Simulation summary

ScTiNiIr [F-43m] by r2SCAN meta-GGA => interband ε2 (0.5 eV) 87, interband ε2 (0.75 eV) 61, interband ε2 (1 eV) 49, interband ε2 (1.25 eV) 29, interband ε2 (1.5 eV) 19, interband ε2 (2 eV) 14
Zr7Ta intermetallic [Fm-3m] by r2SCAN meta-GGA => interband ε2 (0.5 eV) 24, interband ε2 (0.75 eV) 33, interband ε2 (1 eV) 26, interband ε2 (1.25 eV) 26, interband ε2 (1.5 eV) 28, interband ε2 (2 eV) 17
Y2PdGa10 intermetallic [I4/mmm] by r2SCAN meta-GGA => interband ε2 (3 eV) 20, interband ε2 (5 eV) 6.7
Ag5Au5Zn2 intermetallic [C2/m] by r2SCAN meta-GGA => interband ε2 (0.5 eV) 120, interband ε2 (0.75 eV) 50, interband ε2 (1 eV) 21, interband ε2 (1.25 eV) 11, interband ε2 (1.5 eV) 6.9, interband ε2 (2 eV) 3.0
ScMg2Pt3 intermetallic [P4/mmm] by r2SCAN meta-GGA => interband ε2 (3 eV) 7.3, interband ε2 (5 eV) 9.5
Ta6C3N [R3] by r2SCAN meta-GGA => interband ε2 (3 eV) 15, interband ε2 (5 eV) 10
Ta2RuPd6 intermetallic [C2/m] by r2SCAN meta-GGA => interband ε2 (3 eV) 22, interband ε2 (5 eV) 9.2
NbRu6In5 [Cmmm] by r2SCAN meta-GGA => interband ε2 (0.5 eV) 46, interband ε2 (0.75 eV) 23, interband ε2 (1 eV) 16, interband ε2 (1.25 eV) 13, interband ε2 (1.5 eV) 13, interband ε2 (2 eV) 20